## bare Ge(111), with adatoms and rest atoms (2×2), surface Ge atom (bonded to 4 Ge; 1.4 Å below the surface's top heavy atom; one of 9 alike)
r2SCAN+rVV10 results
remark: the real surface's full reconstruction is left out
shortest bond length Ge-Ge: 2.49 Å
longest bond length Ge-Ge: 2.63 Å